{"formula": "Gd3Pt2AuBi3", "sg": "P3m1", "xc": "r²SCAN", "calculated band-gap energy [eV]": 0.0}
{"formula": "ZrIr2Cu", "sg": "I4/mmm", "xc": "r²SCAN", "ρ [g/cm3]": 14.66, "ΔE vs. competing phases [meV per atom]": 149, "cohesive energy [eV atom⁻¹]": 6.45, "density of states at the Fermi level [per eV per atom]": 0.64}
{"formula": "La5FeGe3", "sg": "P63/mcm", "xc": "r²SCAN", "maximum atomic magnetic moment μ_max [μ_B]": 2.44, "magnetization [T]": 0.05, "magnitude of the spin polarization at the Fermi level [%]": 80, "FM stabilisation energy against the most favourable competing order [meV per magnetic atom]": 90}
{"formula": "rhombohedral potassium niobate", "xc": "HSE", "calculated direct band gap [eV]": 4.63}
{"formula": "LaMoN3", "sg": "Pna21", "case": "start: r²SCAN", "xc": "GW (G0W0@r2SCAN)", "calculated band-gap energy [eV]": 1.7}
{"formula": "NaIn2AlF6", "sg": "Fm-3m", "xc": "an optimally tuned hybrid (PBE-based)", "tuned short-range exact-exchange mixing parameter [%]": 60.2, "mean-square spread of the Wannier orbital chosen for optimal tuning [Å²]": 1.99}
{"formula": "WRe2B", "sg": "Cmcm", "xc": "r²SCAN", "net magnetic moment μ [μB per atom]": 0.0}
{"formula": "cesium dicyanamide (CsC2N3)", "sg": "P1", "xc": "r2SCAN+rVV10", "shear modulus [GPa]": 13, "E-modulus [GPa]": 33}
{"formula": "MnAlAs2", "sg": "I-42d", "xc": "r²SCAN", "volume [Å³/atom]": 23}
{"formula": "Cs3Co2O5", "sg": "Cm", "xc": "r2SCAN+U", "ρ [g/cm3]": 4.11, "ΔE vs. competing phases [meV per atom]": 45}
{"formula": "Heusler Co2VSn", "xc": "GGA-PBEsol", "maximum atomic magnetic moment μ_max [μ_B]": 1.04, "magnetization [T]": 0.66, "magnitude of the spin polarization at the Fermi level [%]": 78, "FM stabilisation energy against the most favourable competing order [meV per magnetic atom]": 29, "experiment": "saturation moment per atom 0.302 μB (L2_1 Heusler)"}
{"formula": "Li2Ni3RhO6", "sg": "C2/m", "xc": "r2SCAN+U", "maximum atomic magnetic moment μ_max [μ_B]": 1.67, "magnetization [T]": 0.00, "FM stabilisation energy against the most favourable competing order [meV per magnetic atom]": -45}
{"formula": "zabuyelite (lithium carbonate)", "sg": "C2/c", "xc": "r²SCAN", "ε∞ (r2SCAN)": 2.34}
{"formula": "Fe3Co3As2S", "sg": "P-62m", "xc": "GGA-PBE", "maximum atomic magnetic moment μ_max [μ_B]": 1.88, "magnetization [T]": 0.65, "magnitude of the spin polarization at the Fermi level [%]": 55, "FM stabilisation energy against the most favourable competing order [meV per magnetic atom]": 13}
{"formula": "Cu2FeGeTe4", "sg": "I-42m", "xc": "r²SCAN", "enthalpy of formation [eV atom⁻¹]": -0.1}
{"formula": "Rb2AsS3", "sg": "C2/m", "xc": "r2SCAN+rVV10", "volume [Å³/atom]": 33}
{"formula": "SbAsSe3", "sg": "R3m", "xc": "r2SCAN+rVV10", "enthalpy of formation [eV atom⁻¹]": -0.2}
{"formula": "HgFe2VO6", "sg": "P-1", "xc": "r2SCAN+U", "volume [Å³/atom]": 16}
{"formula": "NiRuO3(OH)", "sg": "Pm", "xc": "r2SCAN+U", "net magnetic moment μ [μB per atom]": 0.0}
{"formula": "Mg3Pd4Au3Sn2", "sg": "P-3m1", "xc": "r²SCAN", "enthalpy of formation [eV atom⁻¹]": -0.6}
{"formula": "Ca2SiO4", "sg": "Fddd", "xc": "r²SCAN", "ρ [g/cm3]": 3.12, "ΔE vs. competing phases [meV per atom]": 20, "cohesive energy [eV atom⁻¹]": 6.19, "experiment": "Ca2SiO4 (β, P21/c): density 3.3 g/cm³"}
{"formula": "Cs2LuCl5", "sg": "Fddd", "xc": "GGA-PBE", "net magnetic moment μ [μB per atom]": 0.0}
{"formula": "CuCrF6", "sg": "P-1", "xc": "HSE", "ρ [g/cm3]": 3.71}
{"formula": "Rb2Sn2O3", "sg": "R-3m", "xc": "GGA-PBE", "ρ [g/cm3]": 4.39, "ΔE vs. competing phases [meV per atom]": -64, "cohesive energy [eV atom⁻¹]": 3.88}
{"formula": "Ta2RuOsP2", "sg": "Pmc21", "xc": "r²SCAN", "volume [Å³/atom]": 14}
{"formula": "H5P3O10", "sg": "Cm", "case": "spin-paired calculation", "xc": "r2SCAN+rVV10", "enthalpy of formation [eV atom⁻¹]": -1.8}
{"formula": "GdHBr", "sg": "R-3m", "xc": "r2SCAN+rVV10", "net magnetic moment μ [μB per atom]": 0.0}
{"formula": "Rb3W2I9", "sg": "R3m", "xc": "r2SCAN+rVV10", "ρ [g/cm3]": 5.42, "ΔE vs. competing phases [meV per atom]": 61, "cohesive energy [eV atom⁻¹]": 3.09}
{"formula": "LaIr3B", "sg": "Pm-3m", "xc": "GGA-PBE", "net magnetic moment μ [μB per atom]": 0.0}
{"formula": "KOs2In9", "sg": "P6/mmm", "xc": "r²SCAN", "enthalpy of formation [eV atom⁻¹]": -0.1}
{"formula": "URhSn", "sg": "P-62m", "xc": "r²SCAN", "calculated band-gap energy [eV]": 0.0}
{"formula": "CoCu2Al2", "sg": "I4/mmm", "xc": "r²SCAN", "volume [Å³/atom]": 12}